DFT results

[r2SCAN] AlCo3O6(11-20) slab in R3, #146, NM calculation (remark: may be polar): surface energy = 2.43 J/m2
[r²SCAN+rVV10] La2C2Te in P21/c, #14: formation energy = -0.98 eV/atom
[HSE06+D3] Pb2TlO2Br in P4/nmm, #129: calculated least direct gap = 1.49 eV, density = 8.84 g/cm³, energy above competing phases = 50 meV/atom
[r2SCAN] AlY2Si2 in Immm, #71: density = 4.26 g/cm³, energy above competing phases = -13 meV/atom, states at Fermi level = 0.45 per eV per atom
[r2SCAN] TaSbO5 in Cc: volume = 11.8 Å³/atom
[PBEsol] Ge: germanium with 1 As added and 2 Ge removed, in charge state +1, structure 2c0437: energy from the start = -0.18 eV
[r2SCAN] Al3NiCo2 in P-3m1, #164: density = 6.15 g/cm³, energy above competing phases = 4 meV/atom, cohesive energy = 4.73 eV/atom, states at Fermi level = 0.28 per eV per atom
[r2SCAN] PtRb2H6 in Fm-3m, #225: formation energy = -0.47 eV/atom
[r²SCAN+rVV10] Re4Li4O7SeF16 in P1, #1: formation energy = -2.38 eV/atom
[effective-mass theory with HSE06 parameters and dopant level] Al-doped Si (4×10¹³ cm⁻³) under +0.33% strain: binding energy = 43.7 meV, rms radius = 2.50 nm
[PBEsol] Zn2Ba4SiSb3 in Cm, #8: density = 5.34 g/cm³, states at Fermi level = 0.46 per eV per atom
[PBEsol] Si: silicon with 1 Li and 1 H added, and 1 Si removed, in charge state −2, structure 8063da: energy from the start = -0.55 eV
[r²SCAN+rVV10] UO2Br2 in Pmna, #53: density = 5.67 g/cm³, energy above competing phases = 53 meV/atom, cohesive energy = 5.25 eV/atom
[r2SCAN] ReAl12 in Im-3: net magnetic moment = 0.00 μB/atom
[r2SCAN] Al2Be3Co in R3m, #160: net magnetic moment = 0.00 μB/atom
[r2SCAN] IrSb in P63/mmc: density = 13.34 g/cm³, energy above competing phases = 95 meV/atom, cohesive energy = 5.07 eV/atom, states at Fermi level = 0.45 per eV per atom